DFT results

A sheet of W2MoS4Se2 (Cm) (1 layer) was studied in LDA (remark: doubtful), where its CBM depth below vacuum equals 4.34 eV.
Within MS2, rock-salt indium(III) nitride is found to have an arithmetic mean of the Voigt and Reuss shear moduli of 97.86 GPa, an E_VRH of 245.6 GPa, an elastic stiffness constant C11 of 268.5 GPa, an elastic stiffness constant C12 of 116.5 GPa, an elastic stiffness constant C44 of 115.9 GPa and a VRH Poisson's ratio of 0.255.
orthorhombic MgZnF₄ (Cmmm, No. 65) was studied in SevenNet-l3i5+D3(BJ) (machine-learned potential), where its enthalpy of formation equals -2.98 eV atom⁻¹.
Within r²SCAN, a neutral nitrogen-site vacancy (site 1 of 4) in monoclinic Ga₂NAs (Cm, No. 8) (32 atoms/cell) is found to have an electronic density of states near the Fermi level (within about 0.4 eV) of 0.098 states/eV per atom.
The (100) face of orthorhombic CsRbO₂ (Imm2, No. 44) (slab thickness = 10.5 Å) was studied in TPSS, where its calculated electronic band gap equals 1.04 eV.
Within PBE+D4, the (101) surface of Na2Au (I4/mcm) (8.8 Å film) (remark: doubtful: it includes the strain energy of another functional's geometry) is found to have a surface energy per unit area of 0.43 J m⁻².
Within GGA-PBEsol, the (100) face of tetragonal SrScSi₄ (I-4m2, No. 119) (slab thickness = 4.2 Å) is found to have a workfunction of 3.65 eV.
Within GGA-PBE, neutral antisite selenium on the gallium sublattice (site 3 of 3) in a sheet of AlGa₅Se₆ (36 atoms/cell) is found to have a vertical distance between the top and bottom atoms of 5.537 Å, an average displacement of first-nearest-neighbor atoms away from the defect site of 0.214 Å and a maximum host-atom displacement Δr_max of 0.673 Å.
The (11-20) face of rhombohedral Be₃HgS₂Se₂ (R3m, No. 160) (slab thickness = 9.1 Å) was studied in GGA-PBE, where its ionization potential equals 5.22 eV.
Aluminum-site tin in rhombohedral MgAl (R-3m, No. 166) (substitution level 1/16) was studied in GGA-PBE, where its electronic density of states near the Fermi level (within about 0.4 eV) equals 0.439 states/eV per atom.
A neutral hafnium-site vacancy in tetragonal HfTiO₄ (hafnium titanate) (I-4m2, No. 119) (30 atoms/cell) was studied in PBEsol+U, where its total spin magnetic moment of the cell equals 4 μB and its largest single-site spin moment (m_max) equals 0.978 μB.
Within GGA-PBEsol, the (001) face of monoclinic MgAl₄ (C2/m, No. 12) (slab thickness = 6.2 Å) is found to have a surface energy per unit area of 1.17 J m⁻².
Within LDA, tetragonal Na₂Al₂SiGe (P4mm, No. 99) is found to have an electronic density of states near the Fermi level (within about 0.4 eV) of 0.169 states/eV per atom.
The (010) face of C54-titanium disilicide (slab thickness = 8.2 Å) was studied in GGA-PBEsol, where its mean nearest-neighbour (NN) spacing equals 2.493 Å, its extent of the slab's atomic coordinates along the surface normal equals 7.083 Å and its separation of the closest pair of atoms equals 2.482 Å.
Within LDA, monoclinic In₂Ga₂AlP₂As₃ (Cm, No. 8) (remark: doubtful: it includes the strain energy of another functional's geometry) is found to have a mixing energy relative to In₄AlP₂As₃ and Ga₄AlP₂As₃ in the Cm structure of 9.153 meV/atom.
tetragonal ZnInGaTe₄ (I-4, No. 82) was studied in WC, where its m_e* equals 0.09 m_e.
Within GGA-PBEsol, In substituting for Ge (site 6 of 8) in Ge2Si (P3m1) (3.12% In) is found to have a calculated energy separation between the highest filled and lowest empty states of 0.000 eV.
Within PET-OMat-S (machine-learned potential), the (10-10) face of NiAs-type chromium antimonide (slab thickness = 13.9 Å) is found to have a surface energy per unit area of 0.89 J m⁻².
monoclinic Ga₂Al₃As₄Sb (Cm, No. 8) was studied in revPBE, where its calculated energy separation between the highest filled and lowest empty states equals 0.160 eV.
S (C2) was studied in PBE0@PBE, where its calculated electronic band gap equals 3.45 eV. As measured, S (orthorhombic, Fddd) has a band gap of 2.6 eV.
monoclinic Cd₂P₃I (C2/c, No. 15) was studied in SCAN (remark: doubtful: it includes the strain energy of another functional's geometry), where its enthalpy of formation equals -0.33 eV atom⁻¹.
Within optB88-vdW, FeOCl-type hafnium nitride chloride (remark: doubtful) is found to have a m_e* of 0.54 m_e.
Hafnium-site bismuth (site 4 of 5) in trigonal HfSSe (P3m1, No. 156) (substitution level 1/15) was studied in PBE+D3(BJ), where its cell length a equals 3.675 Å, its unit-cell parameter c equals 29.71 Å, its average of the 6 shortest interatomic distances from the doping site equals 2.858 Å and its relative variation of the volume per atom equals 1.417 %.
ZnSiN2 (R3m) was studied in SevenNet-l3i5 (machine-learned potential), where its bulk modulus K equals 185 GPa.